DFT results

According to r2SCAN+rVV10, polar o-HfO2 with 3.12% of the cations replaced by Sr and 1.56% of the O sites left vacant as compensation ((001) layer under equibiaxial strain of +2%, one Hf31SrO63 special quasi-random cell, domain-wall-free switching with interchange of spacer and polar sublayers) has an average volume per cation in the transition-state structure of 34.53 Å³ and a calculated bandgap energy (at the transition state) of 4.22 eV. At the r2SCAN+rVV10 level, non-polar orthorhombic HfO2 (space group Pbcn) co-doped with 3.12 cat.% Sc and 3.12 cat.% V (0 GPa, Hf30ScVO64 quasirandom supercell, single configuration) shows a crystal volume per cation-sublattice site of 36.14 Å³. At the r2SCAN+rVV10 level, polar o-Hf0.5Zr0.5O2 with 3.12% of the cations replaced by Ba and 1.56% of the O sites left vacant as compensation (+3% biaxial strain relative to the polar phase's (001) plane, lowest-energy orientation for this phase, one Zr16Hf15BaO63 SQS cell) shows a crystal volume per cation-sublattice site of 35.00 Å³ and an average in-plane stress (positive = tensile, negative = compressive) of 7.7 GPa. According to r2SCAN+rVV10, polar orthorhombic (Pca21) Hf0.5Zr0.5O2 with Be on 3.12% of the cation sites and compensating vacancies on 1.56% of the O sites (clamped to the polar phase's (001) plane at 0% biaxial strain, in its own lowest orientation, one quasi-random Zr16Hf15BeO63 cell) has a crystal volume per cation-sublattice site of 33.56 Å³ and an average in-plane stress (positive = tensile, negative = compressive) of 0.0 GPa.